crystal & symmetry & case & method & remark & result \\
\hline
Ta2Se (tantalum selenide) & P4/nmm, tetragonal & substitutional germanium impurity at the tantalum site (Ge_Ta) (13-fold site), 12.5% Ge substitution & optB88-vdW & - & D(E) averaged from about 0.4 eV below to about 0.4 eV above EF 0.541 states/eV per atom \\
Zr2TiSe6 (zirconium titanium selenide) & P-31m, trigonal & sheet, layer number N = 1 & LDA & doubtful: it includes the strain energy of another functional's geometry & ΔHf -1.23 eV/atom \\
SbSeCl & C2/m & sheet, 1 layer & HSE06+D3 & - & calculated direct band gap 2.056 eV \\
Hf2Al5Ga & C222 & - & HSEsol & doubtful: it includes the strain energy of another functional's geometry & excess enthalpy over a mechanical mixture of I4/mmm HfGa3 and I4/mmm HfAl3 2.054 meV/atom \\
Zr2Ti2VN5 (zirconium titanium vanadium nitride) & I4mm, tetragonal & (110) face, t_film = 6.5 Å & r²SCAN & - & E_surf 1.32 J m⁻² \\
CaAg6In6 & C2/m & Cd substituting for Ag (site 1 of 2), 1 in 12 & HSE06 & - & D(E) averaged from about 0.4 eV below to about 0.4 eV above EF 0.285 states/eV per atom \\
ordered Ba3.5Sr0.5IrS6 & R32, rhombohedral & - & r²SCAN & - & 589 nm reflectivity 20.41 %; optical constant n at 589 nm 2.644; optical constant k at λ = 589 nm 0.090; optical constant n at 193 nm 2.066; optical constant k at λ = 193 nm 1.544 \\
intermetallic RhCo2NiAl4 & R-3m, rhombohedral & substitutional lead impurity at the aluminum site (Pb_Al) (8-fold site), 25% Pb substitution & GGA-PBEsol & - & D(E) averaged from about 0.4 eV below to about 0.4 eV above EF 0.612 states/eV per atom; M_tot per cell 0.000 μ_B; largest on-site spin moment 0.000 μ_B; spin polarization around the Fermi energy -11.35 % \\
ordered Mg0.8Zn0.2In & P4/mmm, tetragonal & (101) face, t_film = 12.6 Å & GGA-PBEsol & - & average nearest-neighbor distance 3.002 Å; slab thickness between the outermost nuclei 12.05 Å; minimum atomic pair distance r_min 2.632 Å \\
Hf4Zr3C7 & R-3m & neutral Zr vacancy (site 2 of 2), 42-atom cell & TM & - & D(E) averaged from about 0.4 eV below to about 0.4 eV above EF 0.277 states/eV per atom \\
Mg4ZrNb3N8 & R-3m & - & r2SCAN+SOC & - & D(E) averaged from about 0.4 eV below to about 0.4 eV above EF 0.272 states/eV per atom \\
Pb2OF2 & P42/nmc, tetragonal & (100) face, t_film = 12.3 Å & r2SCAN+rVV10 & - & ionisation energy 6.56 eV \\